DFT results

| Compound | Symmetry | Case | Functional | Result | experiment |
|---|---|---|---|---|---|
| CdCuO2 | P4/nmm | - | r²SCAN+rVV10 | density of states within about 0.2 eV of the Fermi level 0.261 states/eV per atom | - |
| BaHg2As2 | I4/mmm, no. 139 | [110] axis strained uniaxially by -1.2% | DFT-PBEsol | density of states within about 0.2 eV of the Fermi level 0.373 states/eV per atom; energy relative to the unstrained cell 0.374 meV/atom; uniaxial stress, positive in tension -0.433 GPa | - |
| ZrNb3Al2C2 | P3m1, no. 156 | at 3 gigapascals | SCAN | density of states within about 0.2 eV of the Fermi level 0.363 states/eV per atom | - |
| platinum | Fm-3m, no. 225 | - | DFT-PBEsol | density of states within about 0.2 eV of the Fermi level 1.788 states/eV per atom; mean Fermi velocity 4.328 10⁵ m/s; Drude plasma energy (mean over directions) 8.787 eV; resistivity times mean free path, ρλ (mean over directions) 3.469 10⁻¹⁶ Ω m² | plasma energy 5.1 eV |